With HSE, we obtain for As on the Se site in TeSe$_5$ [C2] (Wyckoff 2b, (x, y, z) = (0, 0.95, 0.5)) a transition level above valence band (+1/-1) of 0.51 eV and a transition level below conduction band (+1/-1) of 0.86 eV.